- LiNb3 (Pm-3n): DFT (r2SCAN) E_f 0.39 eV/atom
- Ir2Te5 (Pnnm): r2SCAN+rVV10 shear modulus of elasticity 43 GPa, Young's modulus E 111 GPa
- Ga2SbSe2 (R-3m): r2SCAN+rVV10 magnetic moment per atom 0.00 μ_B/atom
- LiNi2Al4 (R-3m), wavelength: 800, thickness: 10: DFT (PBEsol) lowest of the three principal plasma energies 7.02 eV, plasma frequency anisotropy ω_p,mid/ω_p,max along the principal axes 1, spectral width of the transparent region above the lowest plasmon frequency 0.00 eV, reflectance at 800 nm 85 %, plasmonic quality factor −ε_1/ε_2 at 800 nm 3.02, lightness index L* 67